Calculated properties

formula  space group  case  theory  remark  result
tetragonal Ba2ZrRuO6  P4/mmm, tetragonal  Cs incorporated on the Ba sublattice, 1 in 8  r2SCAN+rVV10  -  density of states within about 0.4 eV of the Fermi level 0.194 states/eV per atom; spin polarisation near the Fermi level -67.56 %; largest spin moment on one atom 1.358 μB
monoclinic Cu2MnNiAs2  P21/m, monoclinic  Sb incorporated on the As sublattice (9-fold site), 25% Sb  PBE  -  density of states within about 0.4 eV of the Fermi level 0.526 states/eV per atom; spin polarisation near the Fermi level -7.50 %; net spin moment of the cell 6.885 μB; largest spin moment on one atom 3.454 μB
tetragonal Cu2Sb  P4/nmm, tetragonal  Au incorporated on the Cu sublattice (9-fold site), 1 in 16  PBEsol  -  density of states within about 0.4 eV of the Fermi level 0.306 states/eV per atom
IrS2  Pa-3  -  PBEsol  doubtful  density of states within about 0.4 eV of the Fermi level 0.667 states/eV per atom
Ge-IV  -  -  MS2  -  density of states within about 0.4 eV of the Fermi level 0.158 states/eV per atom
tetragonal Zr2Si  I4/mcm, tetragonal  Hf incorporated on the Zr sublattice, 1 in 16  LDA  -  density of states within about 0.4 eV of the Fermi level 0.570 states/eV per atom
hexagonal MgZn  P63/mmc, hexagonal  neutral Zn vacancy, 36-atom cell  RPBE  -  density of states within about 0.4 eV of the Fermi level 0.290 states/eV per atom
ζ′-Au5Sn  -  neutral Sn vacancy, 24-atom cell  PBEsol  doubtful: the k-mesh, or the interpolation on it, may be too coarse  density of states within about 0.4 eV of the Fermi level 0.356 states/eV per atom
ThRhSi3  I4mm  -  r2SCAN  -  density of states within about 0.4 eV of the Fermi level 0.338 states/eV per atom
MgSc3  Imm2  -  LDA  -  density of states within about 0.4 eV of the Fermi level 1.559 states/eV per atom
trigonal Al5BN4P2  P3m1, trigonal  -  LDA  -  density of states within about 0.4 eV of the Fermi level 0.117 states/eV per atom
hexagonal ScCu2N2I  P-6m2, hexagonal  neutral Sc vacancy, 24-atom cell  PBEsol  doubtful: a reported test of magnetic order or of stability may not show what is said of it  density of states within about 0.4 eV of the Fermi level 0.523 states/eV per atom
monoclinic TiTaSi4  C2/m, monoclinic  -  PBEsol  -  density of states within about 0.4 eV of the Fermi level 0.410 states/eV per atom
trigonal TiNb3Al2C2  P3m1, trigonal  -  PBE  -  density of states within about 0.4 eV of the Fermi level 0.359 states/eV per atom
rock-salt YS  Fm-3m, cubic  -  SCAN  -  density of states within about 0.4 eV of the Fermi level 0.423 states/eV per atom
rhombohedral Sn4As3  R-3m, rhombohedral  neutral Sn self-interstitial, 28-atom cell  LDA  doubtful  density of states within about 0.4 eV of the Fermi level 0.290 states/eV per atom